When (CH3)2NNH2* decomposition into N(CH3)2* and NH2* on the Mo(110) surface carrying 2.3 acac groups per nm² (1.75 nm² cell, acac: acetylacetonate) is calculated with r²SCAN+rVV10//rev-vdW-DF2 (remark: the same calculation in rev-vdW-DF2 missed its lab check on clean surfaces' barriers; the layer has a lower arrangement that the search missed; the clean surface's cell may differ in width), the energy of the transition state less that on the clean surface, both relative to the gas is 0.66 eV.